First-principles data

[DFT-PBE] In₃BAs₄ (Pm), substitutional iron impurity at the indium site (FeIn) (site 2 of 3), with 16.7% iron: unit cell dimension a = 6.797 Å, b = 3.868 Å, unit cell dimension c = 7.233 Å, mean dopant-site bond length (CN = 4) = 2.483 Å, relative change in volume per atom = -5.379 %
[DFT-r2SCAN] InGaSe₃ (R32): unit cell dimension a = 6.733 Å, unit cell dimension c = 18.10 Å
[DFT-PBE] Ti₅Al₂C₃ (R-3m), substitutional boron impurity at the carbon site (BC) (site 1 of 2), with 16.7% boron: unit cell dimension a = 3.084 Å, unit cell dimension c = 48.93 Å, mean dopant-site bond length (CN = 6) = 2.205 Å, relative change in volume per atom = 1.309 %
[DFT-PBEsol] GeSiO₄ (Pmn2₁): unit cell dimension a = 2.782 Å, b = 8.656 Å, unit cell dimension c = 4.304 Å, density = 5.277 g/cm3, average distance from each atom to its closest neighbor = 1.814 Å, separation of the closest pair of atoms = 1.791 Å
[DFT-PBEsol] 1T-PtTe₂: unit cell dimension a = 4.043 Å, unit cell dimension c = 5.146 Å; vs measured: a = 4.01, c = 5.2 Å (CdI2 type (C6))
[r²SCAN+D3(BJ)] Hf₂SSe₃ (Pm): unit cell dimension a = 6.140 Å, b = 3.712 Å, unit cell dimension c = 6.428 Å
[DFT-PBE] HfSn₃O₈ (C2/m), substitutional nitrogen impurity at the oxygen site (NO) (site 3 of 3), with 12.5% nitrogen: unit cell dimension a = 9.755 Å, b = 6.517 Å, unit cell dimension c = 4.872 Å, mean dopant-site bond length (CN = 3) = 2.137 Å, relative change in volume per atom = 1.869 %
[DFT-PBE] Ga4PAs3 (R3m), Ge substituting for Ga (site 4 of 4), under -0.5% of biaxial strain in the (0001) plane ({111} on the underlying cubic axes), 1 in 16: unit cell dimension a = 4.001 Å, unit cell dimension c = 39.67 Å, mean dopant-site bond length (CN = 4) = 2.474 Å, relative change in volume per atom = 0.590 %